surface-bound HCHO on silicon-terminated Mo3Si(110) was studied in RPBE//rev-vdW-DF2 (remark: the same calculation in rev-vdW-DF2 missed its lab check on binding energies), where its free energy of adsorption with harmonic vibrational contributions at 200 °C and 10 Pa equals 0.63 eV, its free energy of adsorption with harmonic vibrational contributions at 300 °C and 10 Pa equals 0.89 eV and its free energy of adsorption with harmonic vibrational contributions at 400 °C and 10 Pa equals 1.14 eV.
Within PBEsol on r²SCAN+rVV10 geometries, wurtzite Al0.75Sc0.25N(0001) sandwiched between short-circuited Zr(0001) electrodes (monodomain film with 8 cation planes, chemically ordered with the minority cation in zigzag chains, lattice mismatch taken up by straining the hcp Zr) (remark: the same calculation in HSE06 missed its lab check; an interface reacted) is found to have an electron SBH at the interface on the tail side of the polarization vector of 0.64 eV, a φBn at the interface where P points from the film into the electrode of 1.47 eV, a hole Schottky barrier height with polarization pointing away from the interface of 3.03 eV and a hole barrier height for polarization directed toward the interface of 2.20 eV.
the As–Pb pair (neutral atoms, isolated) (lowest-energy spin-unrestricted solution found) was studied in scalar-relativistic r²SCAN, where its ⟨S**2⟩ at r = 0.8 Å equals 0.76, its ⟨S**2⟩ at r = 0.9 Å equals 0.75, its ⟨S**2⟩ at r = 1 Å equals 0.75, its ⟨S**2⟩ at r = 1.1 Å equals 0.75, its ⟨S**2⟩ at r = 1.2 Å equals 0.75 and its ⟨S**2⟩ at r = 1.3 Å equals 0.75.
The etch step *TiI2 + *I → TiI3(g) (the Ti is an adatom, and takes I from the terrace) on Ti(0001) bearing 0.8 terrace I per nm² (1.19 nm² surface cell) was studied in RPBE//r²SCAN+rVV10 (remark: not checked against measurements; its electronic state is in doubt; r2SCAN+rVV10's magnetism here may be an artefact), where its reaction energy to the adsorbed products, before desorption equals 0.12 eV.
Within r²SCAN on HSE06 geometries, the (N_i + N_i) complex in monoclinic HfO2 (P2_1/c) (charge +1, spin 1/2, about C1 symmetry, nucleus: N with 1 N at 1.31 Å, 1 O at 1.44 Å and 3 Hf at 2.31 to 2.64 Å, part of the defect, 1.31 Å from the atom with the most spin) (remark: this charge is never the stable one; in a test radical the isotropic part was over 25% off the all-electron value) is found to have an isotropic hyperfine parameter A_iso of ¹⁴N of 25.7 MHz and an axial part b of the ¹⁴N hyperfine interaction (A∥ = a_iso + 2b) of 17.1 MHz.
The reaction [C4H9S]* + MoO2Cl2 → Cl* + [C4H9S]MoO2Cl at a full inhibitor layer of butanethiol (bound by BuSH + OH* → C4H9S* + H2O; 3.0 per nm²), less one molecule per cell, on hydroxylated m-ZrO2(-111) with 4.5 bridging OH/nm² (1.33 nm² surface unit cell, gas-phase pressure of 10 Pa) was studied in transition-state theory on r²SCAN+rVV10 (remark: not checked against measurements; no saddle was found; the products lie above the transition state; with estimated vibrations), where its log10 of the reactive sticking probability at 400 °C equals 0.0.
The band of the umbrella of SiH3 bonded to O (one mode per cell) at the reacting site before the step O-SiH3* + H2O → O-SiH2(OH)* + H2 (earlier: SiH3(NiPr2) binds at O-H and loses NiPr2 as HNiPr2) on alpha-cristobalite SiO2 (101) surface carrying 4.9 × 10¹⁴ single silanols/cm² (cell area 1.6 nm²) was studied in r²SCAN+rVV10 (remark: such values missed their lab check in r2SCAN+rVV10), where its harm. freq. equals 996 cm⁻¹ and its ν̃_harm with H replaced by ²H equals 773 cm⁻¹.
A surface Si atom (bonded to 3 Co and 2 Si, and to O of the adsorbate; level with the adsorbate-free surface's top heavy atom) beside reacted CF3COOH (split into OH (on Co and Si) and C2F3O (on Co and Si)) on CoSi2(111) (bare, Si-Co-Si termination) (adsorbed at a surface density of 0.91 × 10¹⁴ per cm²) was studied in r²SCAN on r²SCAN+rVV10 geometries (remark: other products may be lower), where its ground-state Bader charge of Si equals 1.27 e and its net Bader charge of the core-ionized silicon atom, core-hole charge included equals 0.40 e.
The reaction Ca* + HCOOH(g) → Ca(HCOO)* + H* (on O) at a top Ca atom (originally bonded to 5 O) on pristine CaO(100) surface (1.37 nm² surface cell) was studied in ωB97M-V//r²SCAN+rVV10 (remark: not checked against measurements), where its reaction energy ΔE for taking up the ligand equals -2.30 eV.
Cl(ads) on H-precovered Co(0001) (fcc-site H, θ_H = 1 ML) (adsorbate surface density 1.19 × 10¹⁸ m⁻²) was studied in rev-vdW-DF2 (remark: not checked against measurements), where its binding energy to the surface (negative if bound) equals -2.42 eV and its ΔE_ads relative to ½ Cl2(g) equals -1.01 eV.
Within ωB97M-V//ωB97X-D3(BJ), the EI fragmentation pathway TiO + e⁻ → Ti⁺ + O + 2e⁻ (gas phase) (remark: not checked against measurements; unsure, as CCSD(T) disagrees) is found to have an Eth (thermochemical, 0 K) of 13.10 eV.
an intermediate of the gas-phase ligand exchange TiCpCl3 + BH3 → TiHCpCl2 + BH2Cl (spin singlet, original and newly formed bonds coexisting) was studied in ωB97M-V//ωB97X-D3(BJ) (remark: not checked against measurements), where its enthalpy minus the summed enthalpies of the isolated reactants, all at 298 K equals -51.1 kJ mol⁻¹.
the Mn–W pair (neutral atoms, isolated) (lowest-lying state found, measured from the free-atom dissociation limit) was studied in scalar-relativistic Hartree-Fock (remark: not checked against measurements; lacks spin-orbit coupling, which matters here), where its energy relative to the separated atoms at R = 1.6 Å equals 11.83 eV, its energy relative to the separated atoms at R = 1.8 Å equals 6.306 eV and its energy relative to the separated atoms at R = 2 Å equals 3.284 eV.
Within RPBE on r²SCAN geometries, 1/3[2-1-10](01-10) slip in TiSi2 (P6_222) (interplanar spacing 0.66 Å at the slip plane) (remark: not checked against measurements) is found to have an unstable stacking energy, atoms relaxed laterally as well as along the fault normal of 1795 mJ/m².
the gas-phase dissociative ionization e⁻ + MoMeCl4 → MoMeCl3 + Cl⁺ + 2 e⁻ was studied in r²SCAN-D4//ωB97X-D3(BJ) (remark: not checked against measurements), where its Eth (thermochemical, 0 K) equals 15.34 eV.
the gas-phase dissociative ionization e⁻ + GaMe3(NCMe) → GaMe3 + MeCN⁺ + 2 e⁻ (NCMe: acetonitrile) was studied in r²SCAN-D4//ωB97X-D3(BJ) (remark: not checked against measurements), where its Eth (thermochemical, 0 K) equals 12.14 eV.